Simulation summary

Crystal; Symmetry; System; experimental value; Functional; Remark; Total magnetic moment per atom [μB/atom]
Rb₂MoF₆; P3̄m1; -; -; r2SCAN; -; 0.22
Pb₂TiTaO₆; P4/mmm; -; -; TPSS; -; 0.08
Ru₂CoPtNi₂; P4mm; lattice parameters set to Fe₂CoPtNi₂ values; -; LDA; -; 0.12
ordered CaCuCrTe₀.₅S₂.₅; Pm; -; -; SCAN+rVV10; -; 0.50
KGdSSe; R3m; -; -; PBEsol; -; 1.75
ordered Sr₀.₅Ca₀.₅RuO₃; P4/mmm; -; -; LDA (VWN); -; 0.27
CoNi; Pm3̄m; -; Co0.5Ni0.5 (alloy, fcc, Fm-3m): saturation moment per atom = 1.173 μB (298 K); LDA; -; 1.12
Co₃Ni₂; P4/mmm; -; Co0.6Ni0.4 (alloy, Fm-3m): saturation moment per atom = 1.33 μB; PBEsol+SOC; -; 1.25
ordered NbVRuAl₀.₇₅Ga₀.₂₅; P4̄3m; lattice parameters set to Nb₄Mn₄Ru₄Al₃Ga values; -; HSE06; -; 0.75
iron monoxide; P6₃/mmc; parallel (FM) spin order; -; LDA+U; -; 2.01
Tl₂FeFCl₃; Immm; -; -; HSE06; not the ground state; 0.57
molybdenum(IV) sulfide; Pa3̄; under 2 GPa pressure; -; r²SCAN+rVV10+SOC; -; 0.67